## MnTa9Nb2S6 in Pma2, no. 28, double counting: fixed, bands: pbesol, kelvin: 600
PBEsol+DMFT at 600 K with a fixed double counting, paramagnetic results
gap in the paramagnetic DMFT spectral function: 0.0 eV
long-lived local magnetic moment (DMFT): 2.61 μ_B
instantaneous on-site magnetic moment m_inst (DMFT): 3.07 μ_B

## Pt2GeSi in Pmn21, no. 31
DFT (r2SCAN) results
bulk modulus B_0: 173 GPa